First-principles data

RPBE ΔSCF on r2SCAN+rVV10 geometries predicts that a surface Cu atom (bonded to 9 Cu, and to I of the adsorbate; level with the adsorbate-free surface's top heavy atom; one of 9 alike) beside reacted SbI3 (split into Sb (on Cu) and 3 × I (on Cu)) on clean (111) surface of copper (adsorbed at an areal density of 1.14/nm²) (remark: its lab check passed, but had no case like this; other products may be lower) has a core-level Cu 2p3/2 binding energy (from the Fermi level, calibrated to one measured line) of 932.70 eV and a core-level Cu 2p3/2 binding-energy shift (relative to the substrate's own line) of -0.11 eV.